DFT results

SrLaGe4 (P6/mmm, No. 191) (superlattice, 1/1 stacking) was studied in PBE+D3(BJ) (remark: doubtful: it includes the strain energy of another functional's geometry), where its formation energy from the elements equals -0.58 eV per atom.
Within DFT-PBE, Sc2CdHgIn2C4 (P-4m2, No. 115) (superlattice, 1/1 stacking) (remark: doubtful: the gap is so narrow that the bands may be inverted) is found to have an electron band mass of 0.21 m_e.